Simulation summary

## trigonal ordered CdTe0.2Se0.8 (No. 156)
G0W0 from r2SCAN, with spin-orbit coupling where it matters, at 300 K results
density-of-states mass of the electrons by G0W0: 0.12 mₑ

## tetragonal ordered CdTe0.8Se0.2 (No. 82), start: r²SCAN, carriers: electrons
G0W0 from r2SCAN, with spin-orbit coupling where it matters, at 300 K results
density-of-states mass of the electrons by G0W0: 0.10 mₑ

## fergusonite LuNbO4 (No. 15)
G0W0 from r2SCAN, with spin-orbit coupling where it matters, at 300 K results
density-of-states mass of the electrons by G0W0: 4.10 mₑ